DFT results

We ran an independent-particle absorption spectrum with spin-orbit coupling (PBE, with HSE06's shift) on Pb3Pa2O8 (I4/mmm) (gap: HSE06, wavelength: 589, thickness: 500) and found that its theoretical SOC-included offset of the absorption edge above Eg is 0.30 eV, its polarization anisotropy of the absorption onset with spin-orbit coupling is 0.06 eV, its optical absorption coefficient at 589 nm including spin-orbit coupling is 0.00 per μm, its solar cell efficiency limit η_max at 500 nm absorber thickness including spin-orbit interaction is 3.9 %, its n(589 nm) with SOC is 2.63 and its optical birefringence at λ = 589 nm with spin-orbit interaction is 0.098.
When rhombohedral PbLiBr3 (R3c, no. 161) is calculated with hybrid DFT (HSE06), the theoretical energy band gap is 4.30 eV.
When tetragonal HgPbF8 (P4/mbm, no. 127) is calculated with hybrid DFT (HSE06), the theoretical Eg (direct) is 3.56 eV.
When monoclinic TiLu2SrO6 (P2_1, no. 4) is calculated with DFT (r2SCAN), the magnetic moment per atom is 0.00 μ_B/atom.
When orthorhombic SnBiBaRbTe4Se (Cmc2_1, no. 36) is calculated with r²SCAN+rVV10, the bulk modulus K is 25 GPa.
When Li2AlVO4 (Imma) is calculated with r²SCAN+U, the theoretical Eg (direct) is 1.25 eV.
We ran DFT (r2SCAN) on Nb3Ir3Ga2As (I-4m2) and found that its magnetic moment per atom is 0.00 μ_B/atom.
In the lab, NaBH4 (Fm-3m) shows a density of 1.07 g/cm³. When cubic NaBH4 (P-43m, no. 215) is calculated with DFT (PBE), the mass per unit volume is 1.01 g/cm³, the ΔE vs. competing phases is 87 meV per atom and the cohesive energy of the solid is 2.97 eV per atom.